First-principles data

Q: What does harmonic transition-state theory on optB88-vdW//rev-vdW-DF2 give for the SiF* → F* + Si* step on silicon-terminated Mo3Si(110) (remark: the same calculation in rev-vdW-DF2 missed its lab check on barriers)?
A: The log₁₀ of the forward rate constant kf (s⁻¹) at 200 °C is 7.3, the log₁₀ of the forward rate constant kf (s⁻¹) at 300 °C is 8.2, the log₁₀ of the forward rate constant kf (s⁻¹) at 400 °C is 8.9 and the log10(k_rev/s⁻¹) at 300 °C, per site at unit coverages is 7.5.

Task: estimate the harmonic transition-state theory on optB88-vdW//rev-vdW-DF2 result for the elementary step HCOOH* → HCOO* + H* on F-covered Mo(110) with 7.1 preadsorbed F atoms per nm² (1.12 nm² surface supercell) (remark: the same calculation in rev-vdW-DF2 missed its lab check on clean surfaces' barriers; the layer rearranges into a higher form than its reference, and a lower one may exist; further bonds break past the saddle).
Answer: log₁₀ of the forward rate constant kf (s⁻¹) at 200 °C 6.7, log₁₀ of the forward rate constant kf (s⁻¹) at 300 °C 7.9, log₁₀ of the forward rate constant kf (s⁻¹) at 400 °C 8.7 and log10(k_rev/s⁻¹) at 300 °C, per site at unit coverages 0.4

Q: What does harmonic transition-state theory on RPBE//rev-vdW-DF2 give for the surface reaction NCHO_ads → NCO_ads + H_ads on single-crystal Cu(111)?
A: The log₁₀ of the forward rate constant kf (s⁻¹) at 200 °C is 5.7, the log₁₀ of the forward rate constant kf (s⁻¹) at 300 °C is 7.1, the log₁₀ of the forward rate constant kf (s⁻¹) at 400 °C is 8.2 and the log10(k_rev/s⁻¹) at 300 °C, per site at unit coverages is -0.3.

Q: What does harmonic transition-state theory on RPBE//rev-vdW-DF2 give for the reaction Me-amd* → CH3NC(CH3)NCH2* + H* on Ru(0001) (Me-amd: N,N'-dimethylacetamidinate)?
A: The log₁₀ of the forward rate constant kf (s⁻¹) at 200 °C is 9.3, the log₁₀ of the forward rate constant kf (s⁻¹) at 300 °C is 10.0, the log₁₀ of the forward rate constant kf (s⁻¹) at 400 °C is 10.5 and the log10(k_rev/s⁻¹) at 300 °C, per site at unit coverages is 6.1.

Q: What does harmonic transition-state theory on optB88-vdW//rev-vdW-DF2 give for CH3CH2C* ⟶ CH3CHC* + H* at the Al-terminated (110) facet of γ-phase TiAl (remark: the same calculation in rev-vdW-DF2 missed its lab check on barriers)?
A: The log₁₀ of the forward rate constant kf (s⁻¹) at 200 °C is 3.7, the log₁₀ of the forward rate constant kf (s⁻¹) at 300 °C is 5.3, the log₁₀ of the forward rate constant kf (s⁻¹) at 400 °C is 6.4 and the log10(k_rev/s⁻¹) at 300 °C, per site at unit coverages is 4.1.

Task: estimate the harmonic transition-state theory on RPBE//rev-vdW-DF2 result for the reaction SiH2I2* → SiHI2* + H* on Co/Si-terminated CoSi2(110) (remark: it probably has a faster way to split; no saddle was found on the path).
Answer: log₁₀ of the forward rate constant kf (s⁻¹) at 200 °C 12.4, log₁₀ of the forward rate constant kf (s⁻¹) at 300 °C 12.6, log₁₀ of the forward rate constant kf (s⁻¹) at 400 °C 12.8, log10(k_rev/s⁻¹) at 300 °C, per site at unit coverages 6.2 and log10 of the reaction probability per incident gas molecule at 300 °C -5.1

Task: estimate the harmonic transition-state theory on optB88-vdW//rev-vdW-DF2 result for scission of surface-bound C2H5 into surface-bound CH3 and CH2 on Rh(111) (remark: the same calculation in rev-vdW-DF2 missed its lab check on barriers).
Answer: log₁₀ of the forward rate constant kf (s⁻¹) at 200 °C 1.8, log₁₀ of the forward rate constant kf (s⁻¹) at 300 °C 3.8, log₁₀ of the forward rate constant kf (s⁻¹) at 400 °C 5.1 and log10(k_rev/s⁻¹) at 300 °C, per site at unit coverages 5.2

Q: What does harmonic transition-state theory on r2SCAN+rVV10//rev-vdW-DF2 give for the reaction CH2OH* → CHOH* + H* on Si-terminated C49-TiSi2(021) (axes a < c < b) (remark: the same calculation in rev-vdW-DF2 missed its lab check on barriers)?
A: The log₁₀ of the forward rate constant kf (s⁻¹) at 200 °C is 2.5, the log₁₀ of the forward rate constant kf (s⁻¹) at 300 °C is 4.3, the log₁₀ of the forward rate constant kf (s⁻¹) at 400 °C is 5.5 and the log10(k_rev/s⁻¹) at 300 °C, per site at unit coverages is 8.9.

Task: estimate the harmonic transition-state theory on optB88-vdW//rev-vdW-DF2 result for the surface reaction C2H6_ads → C2H5_ads + H_ads on single-crystal Pt(111) (remark: the same calculation in rev-vdW-DF2 missed its lab check on barriers).
Answer: log₁₀ of the forward rate constant kf (s⁻¹) at 200 °C 5.3, log₁₀ of the forward rate constant kf (s⁻¹) at 300 °C 6.4, log₁₀ of the forward rate constant kf (s⁻¹) at 400 °C 7.2, log10(k_rev/s⁻¹) at 300 °C, per site at unit coverages 6.0 and log10 of the reaction probability per incident gas molecule at 300 °C -4.7

Task: estimate the harmonic transition-state theory on RPBE//rev-vdW-DF2 result for the reaction Ni(CH2CHCH2)(Cp)* → Ni(Cp)* + CH2CHCH2* on Al/Ni-terminated NiAl(110) (remark: DFT didn't follow the whole path; the reactant is unbound in this method, so this means little).
Answer: log₁₀ of the forward rate constant kf (s⁻¹) at 200 °C -6.7, log₁₀ of the forward rate constant kf (s⁻¹) at 300 °C -3.5 and log₁₀ of the forward rate constant kf (s⁻¹) at 400 °C -1.3

Task: estimate the harmonic transition-state theory on optB88-vdW//rev-vdW-DF2 result for CH3Cl_ad → CH3_ad + Cl_ad on δ-Ni2Si (100) (Ni-terminated, axes b < a < c) (remark: the same calculation in rev-vdW-DF2 missed its lab check on barriers).
Answer: log₁₀ of the forward rate constant kf (s⁻¹) at 200 °C 5.2, log₁₀ of the forward rate constant kf (s⁻¹) at 300 °C 6.4, log₁₀ of the forward rate constant kf (s⁻¹) at 400 °C 7.3, log10(k_rev/s⁻¹) at 300 °C, per site at unit coverages -1.8 and log10 of the reaction probability per incident gas molecule at 300 °C -2.1

Q: What does harmonic transition-state theory on r2SCAN+rVV10//rev-vdW-DF2 give for the fragmentation of adsorbed COOH into CO and OH adspecies on Si-terminated NiSi2(111) (remark: the same calculation in rev-vdW-DF2 missed its lab check on barriers)?
A: The log₁₀ of the forward rate constant kf (s⁻¹) at 200 °C is 5.2, the log₁₀ of the forward rate constant kf (s⁻¹) at 300 °C is 6.4, the log₁₀ of the forward rate constant kf (s⁻¹) at 400 °C is 7.4 and the log10(k_rev/s⁻¹) at 300 °C, per site at unit coverages is 1.2.